Computed values

formula & symmetry & functional & v$_t$ (polycrystal) [km s⁻¹] & Debye temperature from elastic constants [K] \\
\hline
Ti$_3$Pt$_2$NiSi$_3$ & Cc & SevenNet-l3i5 (machine-learned potential) & 2.552 & 338.7 \\
Bi$_2$YS$_4$Cl & C2/m & r²SCAN & 1.998 & 226.6 \\